Calculated properties

Within r²SCAN+U, the BaW2O6(001) surface [C2/m] (terminated by half a plane of Ba, with 3 O beneath, from the bulk band edges) is found to have an ionization energy of 2.44 eV.

Within HSE06, the AgMnSnS4(001) surface [Imma] (terminated by 2 S, with 2 Sn beneath, from the bulk band edges) is found to have an ionization energy of 6.48 eV.

the ordered Cd0.2Zn0.8Se(001) surface [I-4m2] (terminated by half a plane of Cd, with Se beneath, from the bulk band edges) was studied in HSE06, where its ionization energy equals 5.56 eV.

Within HSE06, the (101) surface of Be2SnGeP4 [I-4] (ending in P over Be, from the bulk band edges) is found to have an ionization energy of 5.48 eV.